Computed values

- 1T-TiS2 [P-3m1], Ni substituting for Ti, 1 in 9: PET-OMat-S (machine-learned potential) (remark: doubtful: it includes the strain energy of another functional's geometry) substitution energy 3.82 eV
- NbRu2Fe [P4/mmm, #123], (1 1 0)-oriented surface, 11.0 Å thin film: r2SCAN meta-GGA magnetic moment 1.08 μB per atom
- wolframite-type ScTaO4 [P2/c]: evGW0@r2SCAN calculated widest gap near the Fermi level 6.274 eV, calculated gap between filled and empty levels 6.274 eV
- Bi2Sb3GaTe9 [Cm, #8]: rVV10 formation energy -0.15 eV per atom
- Ta2Al3 [Fdd2, #43], (1 0 0)-oriented surface, 6.8 Å thin film: r2SCAN+SOC work function 4.21 eV
- MnSb4Se7 [C2/m, #12], S dopant on a Se site (S(Se)) (next to 1 Mn and 3 Sb), sublattice concentration 1/21: DFT (PBEsol) (remark: not the ground state) lattice constant a 13.15 Å, lattice constant b 3.971 Å, lattice constant c 12.04 Å, mean distance from the doped site to its 4 nearest neighbours 2.645 Å, change in volume per atom -0.416 %
- Cr3N2 [R-3c, #167], neutral N-site vacancy (V(N)), 40-atom supercell: r2SCAN meta-GGA (remark: doubtful: the average over energy may be far from the value at the Fermi level itself, and can even change the other way) density of states within about 0.4 eV of the Fermi level 1.000 states/eV per atom
- BiSbSeTe2 [Cm]: r2SCAN+D3(BJ) formation energy -0.27 eV per atom
- AgCu2I4 [I-4, #82], Br dopant on an I site (Br(I)), sublattice concentration 1/20: DFT (PBEsol) density of states within about 0.4 eV of the Fermi level 0.697 states/eV per atom
- Rh8FeCo [Cmmm]: DFT (PBEsol) mean distance from Fe to its 12 nearest neighbours 2.593 Å
- CaPd12 [P6/mmm, #191]: r2SCAN+rVV10 density of states within about 0.4 eV of the Fermi level 1.321 states/eV per atom
- CoPtCu [I4mm], (100) surface, 5.3 Å film: DFT (PBEsol) work function 5.00 eV
- BaN3Cl [P21/m], C substituting for N (3-fold site), 1 in 18: r2SCAN+D3(BJ)-ATM substitution energy 2.65 eV
- NiSnSb2 [P3m1], (11-20) surface, 4.1 Å film: SevenNet-0 (machine-learned potential) surface energy 0.17 J/m²
- FePd6Au5 [Cmmm, #65], (0 1 0)-oriented surface, 6.0 Å thin film: HSE06 hybrid DFT magnetic moment 0.41 μB per atom
- PtPd6Au2 [C2/m], (100) surface, 4.2 Å film: HSE06 hybrid DFT (remark: doubtful: it includes the strain energy of another functional's geometry) surface energy 1.46 J/m²
- Ag3SiTe4 [I-42m, #121]: r2SCAN meta-GGA lattice constant a 6.243 Å, lattice constant c 12.53 Å
- PdZn8 [I4/mmm], (100) surface, 8.1 Å film: BEEF-vdW (remark: doubtful: it includes the strain energy of another functional's geometry) surface energy 0.77 J/m²
- Bi6TeO12 [R-3, #148], Zr dopant on a Bi site (Zr(Bi)), sublattice concentration 1/12: r2SCAN meta-GGA net spin moment of the cell 1 μB, largest spin moment on one atom 0.160 μB
- Ba3AlSn2O9 [P-3m1, #164], neutral Al self-interstitial (Al(i)), 30-atom supercell: r2SCAN+rVV10 density of states within about 0.4 eV of the Fermi level 0.048 states/eV per atom
- Au3In4Sb2 [P3m1]: r2SCAN meta-GGA lattice constant a 4.628 Å, lattice constant c 11.98 Å
- ZrTi2Ir [Ama2]: PET-OMat-S (machine-learned potential) highest zone-centre vibration of the computed cell 312.1 cm⁻¹
- Cd6Zn6S9TeSe2 [P31m, #157]: r2SCAN meta-GGA hole mass (harmonic mean over directions) 0.373 m_e, energy of mixing from Cd2Zn2S3Se and Cd2Zn2S3Te in the P3m1 structure -1.403 meV/atom
- CaPtP [P-6m2, #187], (11-20)-oriented surface, 22.1 Å thin film: r2SCAN+D3(BJ)+SOC (remark: doubtful: it includes the strain energy of another functional's geometry) surface energy 1.51 J/m²
- MoW3O6 [R3, #146]: DFT (PBEsol) density of states within about 0.4 eV of the Fermi level 0.133 states/eV per atom, energy of mixing from Mo2O3 and W2O3 in the R-3c structure -5.959 meV/atom
- Ag4Al3 [R3, #146], neutral H interstitial (H(i)), 28-atom cell, Ag-rich growth conditions: HSE06 hybrid DFT (remark: doubtful: it includes the strain energy of another functional's geometry) formation energy 0.86 eV
- LiTlZnSe2 [C2/m, #12], (0 1 0)-oriented surface, 6.2 Å thin film: HSE06 hybrid DFT mean distance to the nearest neighbour 2.521 Å, distance between the film's outermost nuclei 4.559 Å, shortest distance between two atoms 2.379 Å
- Bi2S3O12 [C2/c, #15], Nb dopant on a S site (Nb(S)) (site 1 of 2), sublattice concentration 1/6: r2SCAN meta-GGA substitution energy -1.75 eV
- Cs2AcBiTe4 [P2/m, #10]: MACE-MPA-0 (machine-learned potential) elastic Debye temperature 141.4 K
- BaMg3 [Fm-3m, #225], (1 1 0)-oriented surface, 5.5 Å thin film: N12-SX (remark: doubtful) density of states within about 0.2 eV of the Fermi level 0.561 states/eV per atom
- Ir, (0001)-cut slab, t ≈ 13 Å, outermost Ir atoms replaced with Pt: r2SCAN meta-GGA work function 5.61 eV
- AgZnCdTlS4 [I-4]: r2SCAN meta-GGA volume 23.8 Å³ per atom